First-principles data

Calculations on trigonal SrSiTeO$_6$ (space group P312) with r2SCAN yield a square root of the c-axis mean-square displacement (MSD) of Sr at 298 K of 0.070 angstrom, a u$_{rms}$,⊥c(Sr, 298 K) of 0.088 angstrom, a square root of the c-axis mean-square displacement (MSD) of Si at 298 K of 0.075 angstrom, a u$_{rms}$,⊥c(Si, 298 K) of 0.059 angstrom, a square root of the c-axis mean-square displacement (MSD) of Te at 298 K of 0.068 angstrom and a u$_{rms}$,⊥c(Te, 298 K) of 0.053 angstrom.
Calculations on BaNiMo2O8 (space group R-3) with r2SCAN+U yield a square root of the c-axis mean-square displacement (MSD) of Ba at 298 K of 0.134 angstrom, a u$_{rms}$,⊥c(Ba, 298 K) of 0.118 angstrom, a square root of the c-axis mean-square displacement (MSD) of Ni at 298 K of 0.101 angstrom, a u$_{rms}$,⊥c(Ni, 298 K) of 0.081 angstrom, a square root of the c-axis mean-square displacement (MSD) of Mo at 298 K of 0.092 angstrom and a u$_{rms}$,⊥c(Mo, 298 K) of 0.084 angstrom.
Calculations on WC-type molybdenum phosphide with r2SCAN yield a square root of the c-axis mean-square displacement (MSD) of Mo at 298 K of 0.044 angstrom, a u$_{rms}$,⊥c(Mo, 298 K) of 0.051 angstrom, a square root of the c-axis mean-square displacement (MSD) of P at 298 K of 0.056 angstrom and a u$_{rms}$,⊥c(P, 298 K) of 0.057 angstrom.
Calculations on orthorhombic Gd$_3$RuO$_7$ (space group Cmc2$_1$) with r2SCAN yield an O rms displacement from equilibrium along a, ⟨u_a²⟩^(1/2), at 298 K of 0.091 angstrom, an rms displacement of O along the b axis at 298 K of 0.109 angstrom and a square root of the c-axis mean-square displacement (MSD) of O at 298 K of 0.078 angstrom.
With r2SCAN, we obtain for monoclinic LuYO$_2$(O$_2$) (space group Cm) a Lu rms displacement from equilibrium along a, ⟨u_a²⟩^(1/2), at 298 K of 0.062 angstrom, an rms displacement of Lu along the b axis at 298 K of 0.061 angstrom, a square root of the c-axis mean-square displacement (MSD) of Lu at 298 K of 0.060 angstrom, an Y rms displacement from equilibrium along a, ⟨u_a²⟩^(1/2), at 298 K of 0.063 angstrom, an rms displacement of Y along the b axis at 298 K of 0.060 angstrom and a square root of the c-axis mean-square displacement (MSD) of Y at 298 K of 0.061 angstrom.
With r2SCAN, we obtain for rhombohedral Sr$_3$Sc(BO$_3$)$_3$ (space group R-3) a square root of the c-axis mean-square displacement (MSD) of O at 298 K of 0.086 angstrom and a u$_{rms}$,⊥c(O, 298 K) of 0.095 angstrom.
With r2SCAN+rVV10, we obtain for Cu2CdGeTe2Se2 (space group C2) a Cu rms displacement from equilibrium along a, ⟨u_a²⟩^(1/2), at 298 K of 0.142 angstrom, an rms displacement of Cu along the b axis at 298 K of 0.136 angstrom, a square root of the c-axis mean-square displacement (MSD) of Cu at 298 K of 0.134 angstrom, a Cd rms displacement from equilibrium along a, ⟨u_a²⟩^(1/2), at 298 K of 0.140 angstrom, an rms displacement of Cd along the b axis at 298 K of 0.132 angstrom and a square root of the c-axis mean-square displacement (MSD) of Cd at 298 K of 0.133 angstrom.
Calculations on Mg2Co3O8 (space group P63mc) with r2SCAN+U yield a square root of the c-axis mean-square displacement (MSD) of Mg at 298 K of 0.073 angstrom, a u$_{rms}$,⊥c(Mg, 298 K) of 0.071 angstrom, a square root of the c-axis mean-square displacement (MSD) of Co at 298 K of 0.062 angstrom, a u$_{rms}$,⊥c(Co, 298 K) of 0.052 angstrom, a square root of the c-axis mean-square displacement (MSD) of O at 298 K of 0.075 angstrom and a u$_{rms}$,⊥c(O, 298 K) of 0.067 angstrom.
With r2SCAN+rVV10, we obtain for monoclinic MnZrTe$_3$ (space group P2$_1$/m) a Te rms displacement from equilibrium along a, ⟨u_a²⟩^(1/2), at 298 K of 0.096 angstrom, an rms displacement of Te along the b axis at 298 K of 0.089 angstrom and a square root of the c-axis mean-square displacement (MSD) of Te at 298 K of 0.097 angstrom.
Calculations on rhombohedral MgZnTeSe (space group R3m) with r2SCAN+rVV10 yield a square root of the c-axis mean-square displacement (MSD) of Se at 298 K of 0.114 angstrom and a u$_{rms}$,⊥c(Se, 298 K) of 0.114 angstrom.
Calculations on monoclinic CaCuP$_2$O$_7$ (space group P2$_1$/c) with r2SCAN yield a P rms displacement from equilibrium along a, ⟨u_a²⟩^(1/2), at 298 K of 0.071 angstrom, an rms displacement of P along the b axis at 298 K of 0.071 angstrom, a square root of the c-axis mean-square displacement (MSD) of P at 298 K of 0.068 angstrom, an O rms displacement from equilibrium along a, ⟨u_a²⟩^(1/2), at 298 K of 0.093 angstrom, an rms displacement of O along the b axis at 298 K of 0.092 angstrom and a square root of the c-axis mean-square displacement (MSD) of O at 298 K of 0.088 angstrom.
Calculations on Ca2NbO3N (space group Cmc21) with r2SCAN yield an O rms displacement from equilibrium along a, ⟨u_a²⟩^(1/2), at 298 K of 0.077 angstrom, an rms displacement of O along the b axis at 298 K of 0.088 angstrom, a square root of the c-axis mean-square displacement (MSD) of O at 298 K of 0.087 angstrom, a N rms displacement from equilibrium along a, ⟨u_a²⟩^(1/2), at 298 K of 0.100 angstrom, an rms displacement of N along the b axis at 298 K of 0.076 angstrom and a square root of the c-axis mean-square displacement (MSD) of N at 298 K of 0.073 angstrom.
Calculations on Sr2MgGe2O7 (space group P-421m) with r2SCAN yield a square root of the c-axis mean-square displacement (MSD) of Sr at 298 K of 0.092 angstrom, a u$_{rms}$,⊥c(Sr, 298 K) of 0.101 angstrom, a square root of the c-axis mean-square displacement (MSD) of Mg at 298 K of 0.093 angstrom, a u$_{rms}$,⊥c(Mg, 298 K) of 0.081 angstrom, a square root of the c-axis mean-square displacement (MSD) of Ge at 298 K of 0.073 angstrom and a u$_{rms}$,⊥c(Ge, 298 K) of 0.078 angstrom.
With r2SCAN, we obtain for rhombohedral NaBa$_3$NbO$_6$ (space group R-3c) a square root of the c-axis mean-square displacement (MSD) of Na at 298 K of 0.087 angstrom, a u$_{rms}$,⊥c(Na, 298 K) of 0.118 angstrom, a square root of the c-axis mean-square displacement (MSD) of Ba at 298 K of 0.085 angstrom, a u$_{rms}$,⊥c(Ba, 298 K) of 0.086 angstrom, a square root of the c-axis mean-square displacement (MSD) of Nb at 298 K of 0.068 angstrom and a u$_{rms}$,⊥c(Nb, 298 K) of 0.067 angstrom.
Calculations on orthorhombic BaCu$_2$Si$_2$O$_7$ (space group Pnma) with r2SCAN yield a Si rms displacement from equilibrium along a, ⟨u_a²⟩^(1/2), at 298 K of 0.077 angstrom, an rms displacement of Si along the b axis at 298 K of 0.063 angstrom, a square root of the c-axis mean-square displacement (MSD) of Si at 298 K of 0.071 angstrom, an O rms displacement from equilibrium along a, ⟨u_a²⟩^(1/2), at 298 K of 0.106 angstrom, an rms displacement of O along the b axis at 298 K of 0.083 angstrom and a square root of the c-axis mean-square displacement (MSD) of O at 298 K of 0.094 angstrom.
Calculations on monoclinic La$_2$MgRhO$_6$ (space group P2$_1$/c) with r2SCAN yield a Rh rms displacement from equilibrium along a, ⟨u_a²⟩^(1/2), at 298 K of 0.052 angstrom, an rms displacement of Rh along the b axis at 298 K of 0.054 angstrom, a square root of the c-axis mean-square displacement (MSD) of Rh at 298 K of 0.053 angstrom, an O rms displacement from equilibrium along a, ⟨u_a²⟩^(1/2), at 298 K of 0.082 angstrom, an rms displacement of O along the b axis at 298 K of 0.086 angstrom and a square root of the c-axis mean-square displacement (MSD) of O at 298 K of 0.083 angstrom.
Calculations on tetragonal Rh$_2$UO$_6$ (space group P4$_2$/mnm) with r2SCAN yield a square root of the c-axis mean-square displacement (MSD) of Rh at 298 K of 0.052 angstrom, a u$_{rms}$,⊥c(Rh, 298 K) of 0.055 angstrom, a square root of the c-axis mean-square displacement (MSD) of U at 298 K of 0.051 angstrom, a u$_{rms}$,⊥c(U, 298 K) of 0.056 angstrom, a square root of the c-axis mean-square displacement (MSD) of O at 298 K of 0.069 angstrom and a u$_{rms}$,⊥c(O, 298 K) of 0.085 angstrom.
Calculations on tetragonal SrAu$_2$Ge$_2$ (space group I4/mmm) with r2SCAN yield a square root of the c-axis mean-square displacement (MSD) of Sr at 298 K of 0.109 angstrom, a u$_{rms}$,⊥c(Sr, 298 K) of 0.100 angstrom, a square root of the c-axis mean-square displacement (MSD) of Au at 298 K of 0.132 angstrom, a u$_{rms}$,⊥c(Au, 298 K) of 0.146 angstrom, a square root of the c-axis mean-square displacement (MSD) of Ge at 298 K of 0.121 angstrom and a u$_{rms}$,⊥c(Ge, 298 K) of 0.122 angstrom.
With r2SCAN, we obtain for monoclinic Ga$_4$SnO$_8$ (space group C2/m) a Ga rms displacement from equilibrium along a, ⟨u_a²⟩^(1/2), at 298 K of 0.064 angstrom, an rms displacement of Ga along the b axis at 298 K of 0.060 angstrom, a square root of the c-axis mean-square displacement (MSD) of Ga at 298 K of 0.065 angstrom, a Sn rms displacement from equilibrium along a, ⟨u_a²⟩^(1/2), at 298 K of 0.073 angstrom, an rms displacement of Sn along the b axis at 298 K of 0.051 angstrom and a square root of the c-axis mean-square displacement (MSD) of Sn at 298 K of 0.059 angstrom.
Calculations on trigonal SrMnRhO$_6$ (space group P312) with r2SCAN yield a square root of the c-axis mean-square displacement (MSD) of O at 298 K of 0.100 angstrom and a u$_{rms}$,⊥c(O, 298 K) of 0.088 angstrom.
Calculations on MgAl2TeS6 (space group C2/c) with r2SCAN yield a Te rms displacement from equilibrium along a, ⟨u_a²⟩^(1/2), at 298 K of 0.104 angstrom, an rms displacement of Te along the b axis at 298 K of 0.093 angstrom, a square root of the c-axis mean-square displacement (MSD) of Te at 298 K of 0.104 angstrom, a S rms displacement from equilibrium along a, ⟨u_a²⟩^(1/2), at 298 K of 0.110 angstrom, an rms displacement of S along the b axis at 298 K of 0.108 angstrom and a square root of the c-axis mean-square displacement (MSD) of S at 298 K of 0.102 angstrom.
Calculations on α-lithium antimonide with r2SCAN yield a square root of the c-axis mean-square displacement (MSD) of Li at 298 K of 0.188 angstrom, a u$_{rms}$,⊥c(Li, 298 K) of 0.155 angstrom, a square root of the c-axis mean-square displacement (MSD) of Sb at 298 K of 0.104 angstrom and a u$_{rms}$,⊥c(Sb, 298 K) of 0.096 angstrom.
With r2SCAN, we obtain for ScSbO4 (space group Cmmm) a Sc rms displacement from equilibrium along a, ⟨u_a²⟩^(1/2), at 298 K of 0.063 angstrom, an rms displacement of Sc along the b axis at 298 K of 0.069 angstrom, a square root of the c-axis mean-square displacement (MSD) of Sc at 298 K of 0.054 angstrom, a Sb rms displacement from equilibrium along a, ⟨u_a²⟩^(1/2), at 298 K of 0.048 angstrom, an rms displacement of Sb along the b axis at 298 K of 0.061 angstrom and a square root of the c-axis mean-square displacement (MSD) of Sb at 298 K of 0.045 angstrom.
Calculations on monoclinic Cu$_2$CdSnTe$_3$Se (space group Cm) with r2SCAN+rVV10 yield a Sn rms displacement from equilibrium along a, ⟨u_a²⟩^(1/2), at 298 K of 0.116 angstrom, an rms displacement of Sn along the b axis at 298 K of 0.112 angstrom, a square root of the c-axis mean-square displacement (MSD) of Sn at 298 K of 0.114 angstrom, a Te rms displacement from equilibrium along a, ⟨u_a²⟩^(1/2), at 298 K of 0.120 angstrom, an rms displacement of Te along the b axis at 298 K of 0.113 angstrom and a square root of the c-axis mean-square displacement (MSD) of Te at 298 K of 0.121 angstrom.
Calculations on rhombohedral CaNi$_2$TeO$_6$ (space group R3) with r2SCAN+U yield a square root of the c-axis mean-square displacement (MSD) of Ca at 298 K of 0.078 angstrom, a u$_{rms}$,⊥c(Ca, 298 K) of 0.074 angstrom, a square root of the c-axis mean-square displacement (MSD) of Ni at 298 K of 0.071 angstrom, a u$_{rms}$,⊥c(Ni, 298 K) of 0.068 angstrom, a square root of the c-axis mean-square displacement (MSD) of Te at 298 K of 0.055 angstrom and a u$_{rms}$,⊥c(Te, 298 K) of 0.054 angstrom.
Calculations on Mg2Ge3O8 (space group C2/m) with r2SCAN yield a Mg rms displacement from equilibrium along a, ⟨u_a²⟩^(1/2), at 298 K of 0.070 angstrom, an rms displacement of Mg along the b axis at 298 K of 0.069 angstrom, a square root of the c-axis mean-square displacement (MSD) of Mg at 298 K of 0.081 angstrom, a Ge rms displacement from equilibrium along a, ⟨u_a²⟩^(1/2), at 298 K of 0.066 angstrom, an rms displacement of Ge along the b axis at 298 K of 0.054 angstrom and a square root of the c-axis mean-square displacement (MSD) of Ge at 298 K of 0.057 angstrom.
Calculations on hexagonal BaYSi$_4$N$_7$ (space group P6$_3$mc) with r2SCAN yield a square root of the c-axis mean-square displacement (MSD) of Ba at 298 K of 0.067 angstrom, a u$_{rms}$,⊥c(Ba, 298 K) of 0.069 angstrom, a square root of the c-axis mean-square displacement (MSD) of Y at 298 K of 0.056 angstrom, a u$_{rms}$,⊥c(Y, 298 K) of 0.058 angstrom, a square root of the c-axis mean-square displacement (MSD) of Si at 298 K of 0.053 angstrom and a u$_{rms}$,⊥c(Si, 298 K) of 0.054 angstrom.
Calculations on monoclinic PrHo$_3$S$_6$ (space group P2$_1$/m) with r2SCAN yield a S rms displacement from equilibrium along a, ⟨u_a²⟩^(1/2), at 298 K of 0.086 angstrom, an rms displacement of S along the b axis at 298 K of 0.086 angstrom and a square root of the c-axis mean-square displacement (MSD) of S at 298 K of 0.085 angstrom.
Calculations on alpha-beryllium chloride with r2SCAN+rVV10 yield a Be rms displacement from equilibrium along a, ⟨u_a²⟩^(1/2), at 298 K of 0.176 angstrom, an rms displacement of Be along the b axis at 298 K of 0.171 angstrom, a square root of the c-axis mean-square displacement (MSD) of Be at 298 K of 0.119 angstrom, a Cl rms displacement from equilibrium along a, ⟨u_a²⟩^(1/2), at 298 K of 0.184 angstrom, an rms displacement of Cl along the b axis at 298 K of 0.180 angstrom and a square root of the c-axis mean-square displacement (MSD) of Cl at 298 K of 0.136 angstrom.
Calculations on monoclinic KLi$_2$(OH)$_3$ (space group P2$_1$/m) with r2SCAN+rVV10 yield a K rms displacement from equilibrium along a, ⟨u_a²⟩^(1/2), at 298 K of 0.131 angstrom, an rms displacement of K along the b axis at 298 K of 0.130 angstrom, a square root of the c-axis mean-square displacement (MSD) of K at 298 K of 0.151 angstrom, a Li rms displacement from equilibrium along a, ⟨u_a²⟩^(1/2), at 298 K of 0.115 angstrom, an rms displacement of Li along the b axis at 298 K of 0.112 angstrom and a square root of the c-axis mean-square displacement (MSD) of Li at 298 K of 0.123 angstrom.
Calculations on tetragonal spinel lithium zinc niobate (space group P4$_3$22) with r2SCAN yield a square root of the c-axis mean-square displacement (MSD) of Li at 298 K of 0.128 angstrom, a u$_{rms}$,⊥c(Li, 298 K) of 0.124 angstrom, a square root of the c-axis mean-square displacement (MSD) of Zn at 298 K of 0.083 angstrom, a u$_{rms}$,⊥c(Zn, 298 K) of 0.081 angstrom, a square root of the c-axis mean-square displacement (MSD) of Nb at 298 K of 0.070 angstrom and a u$_{rms}$,⊥c(Nb, 298 K) of 0.070 angstrom.
With r2SCAN, we obtain for monoclinic samarium niobate (space group C2/c) an O rms displacement from equilibrium along a, ⟨u_a²⟩^(1/2), at 298 K of 0.089 angstrom, an rms displacement of O along the b axis at 298 K of 0.084 angstrom and a square root of the c-axis mean-square displacement (MSD) of O at 298 K of 0.088 angstrom.